DFT results

Calculations on the H2O2-induced oxidation in water of the Ge–Si linkage in a GeH2(OH)–SiH3 cluster representing SiGe (stepwise oxidation mechanism, 3 additional explicit waters, etchant concentration 1 mol/L) with ωB97M-V/SMD//B3LYP-D4 (remark: this method missed its lab check; the change with temperature is unreliable; ωB97M-V's barriers for Ge and SiGe are far above those from measured etch rates) yield a ΔG‡ at 80 °C (maximum rise in G from the reactants or any prior minimum) of 105.4 kJ/mol and a log10 of the Eyring rate constant per bond (s⁻¹) at 80 °C and 1 M etchant of -2.7. Calculations on the aqueous oxidation of the In-As bond of In(OH)2(H2O)-AsH2 (a cluster model of InAs) by H2O2 (3 further explicit waters, etchant at 1 mol/L, multistep oxidation) with ωB97M-V/SMD//B3LYP-D4 (remark: this method missed its lab check; the change with temperature is unreliable; B3LYP-D4 and ωB97M-V disagree, so the saddle may be misplaced; probably too high, as this functional overestimates saddles with a long O-O bond; the metal has fewer neighbors than in many solids, so may react far more easily than its film; the metal may hold too few waters; ωB97M-V's barriers on metals are below measured ones) yield a ΔG‡ at 80 °C (maximum rise in G from the reactants or any prior minimum) of 128.1 kJ/mol and a log10 of the Eyring rate constant per bond (s⁻¹) at 80 °C and 1 M etchant of -6.1. Calculations on the Si-N cleavage reaction in silicon nitride wet etching by aqueous OH⁻ (model cluster Si(OH)3-NH2) (plus 3 explicit H2O, etchant conc. 1 M, proceeding associatively) with ωB97M-V/SMD//B3LYP-D4 (remark: this method missed its lab check; the change with temperature is unreliable; ωB97M-V's Si-N barriers are far below those from measured etch rates) yield a ΔG‡ at 80 °C (maximum rise in G from the reactants or any prior minimum) of 52.6 kJ/mol and a log10 of the Eyring rate constant per bond (s⁻¹) at 80 °C and 1 M etchant of 5.1. Calculations on the aqueous cleavage of the Si-N bond of Si(OH)2-NH in the ring Si(OH)2NH(SiH2NH)3 (a cluster model of silicon nitride) by F⁻ (plus 3 explicit H2O, etchant conc. 1 M, proceeding associatively) with ωB97M-V/SMD//B3LYP-D4 (remark: this method missed its lab check; the change with temperature is unreliable; ωB97M-V's Si-N barriers are far below those from measured etch rates) yield a ΔG‡ at 80 °C (maximum rise in G from the reactants or any prior minimum) of 88.4 kJ/mol and a log10 of the Eyring rate constant per bond (s⁻¹) at 80 °C and 1 M etchant of -0.2. With ωB97M-V/SMD//B3LYP-D4, we obtain for the aqueous cleavage of the Sn-O bond of Sn(CH3)(OH)2-OSn(OH)2CH3 (a cluster model of a tin-oxo resist) by HBr (3 further explicit waters, etchant at 1 mol/L, its parts already together, a path on which the metal first binds the new group) (remark: this method missed its lab check; the change with temperature is unreliable; rough, as its top isn't a saddle; the metal has fewer neighbors than in many solids, so may react far more easily than its film; the metal may hold too few waters; ωB97M-V's barriers on metals are below measured ones; forms with a further bridge, which can be much lower, were left out) a ΔG‡ at 80 °C (maximum rise in G from the reactants or any prior minimum) of 44.6 kJ/mol and a log10(k_Eyring/s⁻¹) per bond at 80 °C with 1 mol/L pre-associated etchant of 6.3. Calculations on the aqueous reaction in which water splits the Si-O bond of the Al-silicate cluster Si(OH)3-OAl(OH)2(H2O) (3 additional explicit water molecules, pure water, associative mechanism) with ωB97M-V/SMD//B3LYP-D4 (remark: this method missed its lab check; the change with temperature is unreliable; the metal has fewer neighbors than in many solids, so may react far more easily than its film; the metal may hold too few waters; forms with a further bridge, which can be much lower, were left out) yield a ΔG‡ at 80 °C (maximum rise in G from the reactants or any prior minimum) of 84.7 kJ/mol, a log10 of the Eyring rate constant per bond (s⁻¹) in pure water at 80 °C of 0.3, a ΔG‡ at 160 °C (maximum rise in G from the reactants or any prior minimum) of 94.7 kJ/mol and a log10 of the Eyring rate constant per bond (s⁻¹) in pure water at 160 °C of 1.5. With ωB97M-V/SMD//B3LYP-D4, we obtain for the aqueous cleavage of the Si-N bond of Si(OPO(OH)2)(OH)2-NHSiH3 (a cluster model of nitride in phosphoric acid) by water (3 further explicit waters, in pure water, associative path) (remark: this method missed its lab check; the change with temperature is unreliable; ωB97M-V's Si-N barriers are far below those from measured etch rates) a ΔG‡ at 80 °C (maximum rise in G from the reactants or any prior minimum) of 34.0 kJ/mol, a log10 of the Eyring rate constant per bond (s⁻¹) in pure water at 80 °C of 7.8, a ΔG‡ at 160 °C (maximum rise in G from the reactants or any prior minimum) of 36.0 kJ/mol and a log10 of the Eyring rate constant per bond (s⁻¹) in pure water at 160 °C of 8.6. With ωB97M-V/SMD//B3LYP-D4, we obtain for Si–O bond cleavage in SiH2(OH)–OSiH3 (HSQ cluster model) by H2O in aqueous solution (3 additional explicit water molecules, pure water, associative mechanism) (remark: this method missed its lab check; the change with temperature is unreliable) a ΔG‡ at 80 °C (maximum rise in G from the reactants or any prior minimum) of 96.6 kJ/mol, a log10 of the Eyring rate constant per bond (s⁻¹) in pure water at 80 °C of -1.4, a ΔG‡ at 160 °C (maximum rise in G from the reactants or any prior minimum) of 111.5 kJ/mol and a log10 of the Eyring rate constant per bond (s⁻¹) in pure water at 160 °C of -0.5. With ωB97M-V/SMD//B3LYP-D4, we obtain for the aqueous cleavage of the Al-N bond of [Al(OH)3-NH2]⁻ (a cluster model of AlN in an alkali) by HF with H3O⁺ (3 further explicit waters, etchant at 1 mol/L, its parts already together, a path on which the metal first binds the new group) (remark: this method missed its lab check; the change with temperature is unreliable; the metal has fewer neighbors than in many solids, so may react far more easily than its film; the metal may hold too few waters; ωB97M-V's barriers on metals are below measured ones) a ΔG‡ at 80 °C (maximum rise in G from the reactants or any prior minimum) of 27.2 kJ/mol and a log10(k_Eyring/s⁻¹) per bond at 80 °C with 1 mol/L pre-associated etchant of 8.8. With ωB97M-V/SMD//B3LYP-D4, we obtain for the aqueous cleavage of the Si-O bond of Si(OH)-O at a bridgehead of the cage Si(OSiH2O)3SiH (a cluster model of SiO2) by water (3 additional explicit water molecules, pure water, associative mechanism) (remark: this method missed its lab check; the change with temperature is unreliable) a ΔG‡ at 80 °C (maximum rise in G from the reactants or any prior minimum) of 104.7 kJ/mol, a log10 of the Eyring rate constant per bond (s⁻¹) in pure water at 80 °C of -2.6, a ΔG‡ at 160 °C (maximum rise in G from the reactants or any prior minimum) of 121.1 kJ/mol and a log10 of the Eyring rate constant per bond (s⁻¹) in pure water at 160 °C of -1.6. With ωB97M-V/SMD//B3LYP-D4, we obtain for HF attack on a Si(OH)3-OGe(OH)3 cluster representing oxidized SiGe with Si–O bond rupture in aqueous medium (plus 3 explicit H2O, etchant conc. 1 M, proceeding associatively) (remark: this method missed its lab check; the change with temperature is unreliable) a ΔG‡ at 80 °C (maximum rise in G from the reactants or any prior minimum) of 59.3 kJ/mol and a log10 of the Eyring rate constant per bond (s⁻¹) at 80 °C and 1 M etchant of 4.1. Calculations on the reaction in which NH3 cleaves the Ti–N bond of Ti(OH)3-NHTi(OH)3, a model fragment of an oxidised titanium nitride surface, in an aqueous medium (with 3 extra explicit water molecules and 1 M etchant, route where the new group first attaches to the metal) with ωB97M-V/SMD//B3LYP-D4 (remark: this method missed its lab check; the change with temperature is unreliable; the metal has fewer neighbors than in many solids, so may react far more easily than its film; the metal may hold too few waters; ωB97M-V's barriers on metals are below measured ones; forms with a further bridge, which can be much lower, were left out) yield a ΔG‡ at 80 °C (maximum rise in G from the reactants or any prior minimum) of 46.2 kJ/mol and a log10 of the Eyring rate constant per bond (s⁻¹) at 80 °C and 1 M etchant of 6.0. With ωB97M-V/SMD//B3LYP-D4, we obtain for the aqueous oxidation of the Si-Si bond of SiH2-SiH2 in the ring SiH2(SiH2)4 (a cluster model of amorphous silicon) by HO2⁻ (stepwise oxidation mechanism, 3 additional explicit waters, etchant concentration 1 mol/L) (remark: this method missed its lab check; the change with temperature is unreliable) a ΔG‡ at 80 °C (maximum rise in G from the reactants or any prior minimum) of 61.2 kJ/mol and a log10 of the Eyring rate constant per bond (s⁻¹) at 80 °C and 1 M etchant of 3.8. Calculations on the aqueous cleavage of the In-O bond of In(OH)2(H2O)-OGa(OH)2(H2O) (a cluster model of an oxide of In, Ga, Zn or Sn, such as IGZO or ITO) by HF2⁻ (with 3 extra explicit water molecules and 1 M etchant, route where the new group first attaches to the metal) with ωB97M-V/SMD//B3LYP-D4 (remark: this method missed its lab check; the change with temperature is unreliable; the metal has fewer neighbors than in many solids, so may react far more easily than its film; the metal may hold too few waters; ωB97M-V's barriers on metals are below measured ones; forms with a further bridge, which can be much lower, were left out) yield a ΔG‡ at 80 °C (maximum rise in G from the reactants or any prior minimum) of 45.2 kJ/mol and a log10 of the Eyring rate constant per bond (s⁻¹) at 80 °C and 1 M etchant of 6.2. With ωB97M-V/SMD//B3LYP-D4, we obtain for the aqueous cleavage of the Si-N bond of Si(NH2)3-NH2 (a cluster model of silicon nitride) by acetic acid (plus 3 explicit H2O, etchant conc. 1 M, proceeding associatively) (remark: this method missed its lab check; the change with temperature is unreliable; ωB97M-V's Si-N barriers are far below those from measured etch rates) a ΔG‡ at 80 °C (maximum rise in G from the reactants or any prior minimum) of 33.9 kJ/mol and a log10 of the Eyring rate constant per bond (s⁻¹) at 80 °C and 1 M etchant of 7.9. Calculations on the aqueous cleavage of the Si-N bond of Si(NH2)3-NHSiH3 (a cluster model of silicon nitride) by water (helped by NH4⁺) (plus 3 explicit H2O, etchant conc. 1 M, proceeding associatively) with ωB97M-V/SMD//B3LYP-D4 (remark: this method missed its lab check; the change with temperature is unreliable; probably overstates the barrier, as another protonated group would leave first; ωB97M-V's Si-N barriers are far below those from measured etch rates) yield a ΔG‡ at 80 °C (maximum rise in G from the reactants or any prior minimum) of 52.6 kJ/mol and a log10 of the Eyring rate constant per bond (s⁻¹) at 80 °C and 1 M etchant of 5.1. With ωB97M-V/SMD//B3LYP-D4, we obtain for the aqueous cleavage of the Si-O bond of SiF3-OSi(CH3)3 (a cluster model of a silylated oxide or low-k film) by HF2⁻ (3 further explicit waters, etchant at 1 mol/L, associative path) (remark: this method missed its lab check; the change with temperature is unreliable; rough, as its top isn't a saddle) a ΔG‡ at 80 °C (maximum rise in G from the reactants or any prior minimum) of 40.5 kJ/mol and a log10 of the Eyring rate constant per bond (s⁻¹) at 80 °C and 1 M etchant of 6.9. With ωB97M-V/SMD//B3LYP-D4, we obtain for the aqueous cleavage of the Ga-As bond of GaCl2(H2O)-AsH2 (a cluster model of GaAs) by OH⁻ (3 further explicit waters, etchant at 1 mol/L, hydrolysis) (remark: this method missed its lab check; the change with temperature is unreliable; the metal has fewer neighbors than in many solids, so may react far more easily than its film; the metal may hold too few waters; ωB97M-V's barriers on metals are below measured ones) a ΔG‡ at 80 °C (maximum rise in G from the reactants or any prior minimum) of 108.2 kJ/mol and a log10 of the Eyring rate constant per bond (s⁻¹) at 80 °C and 1 M etchant of -3.1. Calculations on In-P bond breaking by H3PO4(aq) in InP modeled as an InCl2(H2O)-PH2 cluster (with 3 extra explicit water molecules and 1 M etchant, route where the new group first attaches to the metal) with ωB97M-V/SMD//B3LYP-D4 (remark: this method missed its lab check; the change with temperature is unreliable; the metal has fewer neighbors than in many solids, so may react far more easily than its film; the metal may hold too few waters; ωB97M-V's barriers on metals are below measured ones) yield a ΔG‡ at 80 °C (maximum rise in G from the reactants or any prior minimum) of 67.8 kJ/mol, a log10 of the Eyring rate constant per bond (s⁻¹) at 80 °C and 1 M etchant of 2.8, a ΔG‡ at 160 °C (maximum rise in G from the reactants or any prior minimum) of 85.3 kJ/mol and a log10 of the Eyring rate constant per bond (s⁻¹) at 160 °C and 1 M etchant of 2.7. Calculations on Ge-Ge bond breaking by H3PO4 in aqueous germanium etching (cluster model GeH2(GeH3)-GeH3) (adduct-free direct pathway, 1 M etchant, 3 added explicit waters) with ωB97M-V/SMD//B3LYP-D4 (remark: this method missed its lab check; the change with temperature is unreliable; ωB97M-V's barriers for Ge and SiGe are far above those from measured etch rates) yield a ΔG‡ at 80 °C (maximum rise in G from the reactants or any prior minimum) of 179.9 kJ/mol, a log10 of the Eyring rate constant per bond (s⁻¹) at 80 °C and 1 M etchant of -13.7, a ΔG‡ at 160 °C (maximum rise in G from the reactants or any prior minimum) of 195.8 kJ/mol and a log10 of the Eyring rate constant per bond (s⁻¹) at 160 °C and 1 M etchant of -10.7. With ωB97M-V/SMD//B3LYP-D4, we obtain for Ge-Si bond breaking by HF(aq) in SiGe modeled as a Ge(SiH3)(OH)2-SiH3 cluster (plus 3 explicit H2O, etchant conc. 1 M, proceeding associatively) (remark: this method missed its lab check; the change with temperature is unreliable; ωB97M-V's barriers for Ge and SiGe are far above those from measured etch rates) a ΔG‡ at 80 °C (maximum rise in G from the reactants or any prior minimum) of 158.7 kJ/mol and a log10 of the Eyring rate constant per bond (s⁻¹) at 80 °C and 1 M etchant of -10.6. Calculations on the H2O2-induced oxidation in water of the Ge–Si linkage in a Ge(OH)2F–SiH3 cluster representing SiGe (stepwise oxidation mechanism, 3 additional explicit waters, etchant concentration 1 mol/L) with ωB97M-V/SMD//B3LYP-D4 (remark: this method missed its lab check; the change with temperature is unreliable; ωB97M-V's barriers for Ge and SiGe are far above those from measured etch rates) yield a ΔG‡ at 80 °C (maximum rise in G from the reactants or any prior minimum) of 95.7 kJ/mol and a log10 of the Eyring rate constant per bond (s⁻¹) at 80 °C and 1 M etchant of -1.3. With ωB97M-V/SMD//B3LYP-D4, we obtain for Si–O bond cleavage by aqueous OH⁻ at SiF2-O in the SiF2O(SiH2O) ring (a cluster model of strained SiO2) (plus 3 explicit H2O, etchant conc. 1 M, proceeding associatively) (remark: this method missed its lab check; the change with temperature is unreliable; rough, as its top isn't a saddle) a ΔG‡ at 80 °C (maximum rise in G from the reactants or any prior minimum) of 45.1 kJ/mol and a log10 of the Eyring rate constant per bond (s⁻¹) at 80 °C and 1 M etchant of 6.2. With ωB97M-V/SMD//B3LYP-D4, we obtain for the aqueous cleavage of the In-N bond of [In(OH)3-NH2]⁻ (a cluster model of InN in an alkali) by HF with H3O⁺ (3 further explicit waters, etchant at 1 mol/L, its parts already together, a path on which the metal first binds the new group) (remark: this method missed its lab check; the change with temperature is unreliable; the metal has fewer neighbors than in many solids, so may react far more easily than its film; the metal may hold too few waters; ωB97M-V's barriers on metals are below measured ones) a ΔG‡ at 80 °C (maximum rise in G from the reactants or any prior minimum) of 47.2 kJ/mol and a log10(k_Eyring/s⁻¹) per bond at 80 °C with 1 mol/L pre-associated etchant of 5.9. With ωB97M-V/SMD//B3LYP-D4, we obtain for the breaking of the silicon-silicon bond in Si(OH)3-SiH3 (a molecular model of silicon) by the HF2⁻ ion in water (plus 3 explicit H2O, etchant conc. 1 M, proceeding associatively) (remark: this method missed its lab check; the change with temperature is unreliable) a ΔG‡ at 80 °C (maximum rise in G from the reactants or any prior minimum) of 57.8 kJ/mol and a log10 of the Eyring rate constant per bond (s⁻¹) at 80 °C and 1 M etchant of 4.3. Calculations on the cleavage of the Ge-H bond in Ge(GeH3)3-H (Ge cluster model) by aqueous OH⁻ (adduct-free direct pathway, 1 M etchant, 3 added explicit waters) with ωB97M-V/SMD//B3LYP-D4 (remark: this method missed its lab check; the change with temperature is unreliable; rough, as its top isn't a saddle; ωB97M-V's barriers for Ge and SiGe are far above those from measured etch rates) yield a ΔG‡ at 80 °C (maximum rise in G from the reactants or any prior minimum) of 138.0 kJ/mol and a log10 of the Eyring rate constant per bond (s⁻¹) at 80 °C and 1 M etchant of -7.5. Calculations on the aqueous cleavage of the Si-O bond of SiH(SiH3)2-OH (a cluster model of silicon) by HF (3 further explicit waters, etchant at 1 mol/L, associative path) with ωB97M-V/SMD//B3LYP-D4 (remark: this method missed its lab check; the change with temperature is unreliable) yield a ΔG‡ at 80 °C (maximum rise in G from the reactants or any prior minimum) of 69.7 kJ/mol and a log10 of the Eyring rate constant per bond (s⁻¹) at 80 °C and 1 M etchant of 2.6. Calculations on the aqueous-phase reaction of HF with the cyclic silicon nitride cluster Si(OH)2NH(SiH2NH) that breaks the Si–N bond of Si(OH)2-NH (adduct-free direct pathway, 1 M etchant, 3 added explicit waters) with ωB97M-V/SMD//B3LYP-D4 (remark: this method missed its lab check; the change with temperature is unreliable; ωB97M-V's Si-N barriers are far below those from measured etch rates) yield a Gibbs free energy barrier at 80 °C (largest rise from the reactants or any preceding minimum, including off-path minima) of 52.8 kJ/mol and a log10 of the Eyring rate constant per bond (s⁻¹) at 80 °C and 1 M etchant of 5.1. With ωB97M-V/SMD//B3LYP-D4, we obtain for the aqueous cleavage of the Si-O bond of Si(OH)3-OH by HF (2 further explicit waters, etchant at 1 mol/L, associative path) (remark: this method missed its lab check; the change with temperature is unreliable) a ΔG‡ at 80 °C (maximum rise in G from the reactants or any prior minimum) of 76.3 kJ/mol and a log10 of the Eyring rate constant per bond (s⁻¹) at 80 °C and 1 M etchant of 1.6. With ωB97M-V/SMD//B3LYP-D4, we obtain for the aqueous oxidation of the Si-Si bond of SiH2-SiH2 in the ring SiH2(SiH2)5 (a cluster model of amorphous silicon) by HO2⁻ (3 further explicit waters, etchant at 1 mol/L, multistep oxidation) (remark: this method missed its lab check; the change with temperature is unreliable) a ΔG‡ at 80 °C (maximum rise in G from the reactants or any prior minimum) of 58.1 kJ/mol and a log10 of the Eyring rate constant per bond (s⁻¹) at 80 °C and 1 M etchant of 4.3. Calculations on Si–O bond cleavage in Si(OH)2F-OSiH3 (SiO2 cluster model) by HF2⁻ and NH4⁺ in aqueous solution (microsolvated by 3 additional H2O, c(preassociated etchant) = 1 mol/L, associative path) with ωB97M-V/SMD//B3LYP-D4 (remark: this method missed its lab check; the change with temperature is unreliable) yield a ΔG‡ at 80 °C (maximum rise in G from the reactants or any prior minimum) of 52.5 kJ/mol and a log10(k_Eyring/s⁻¹) per bond at 80 °C with 1 mol/L pre-associated etchant of 5.1. With ωB97M-V/SMD//B3LYP-D4, we obtain for cleavage of the Si–C bond in SiF3-CH3, a molecular model of low-k organosilicate glass, by the F⁻ ion in water (plus 2 explicit H2O, etchant conc. 1 M, proceeding associatively) (remark: this method missed its lab check; the change with temperature is unreliable) a ΔG‡ at 80 °C (maximum rise in G from the reactants or any prior minimum) of 131.7 kJ/mol and a log10 of the Eyring rate constant per bond (s⁻¹) at 80 °C and 1 M etchant of -6.6.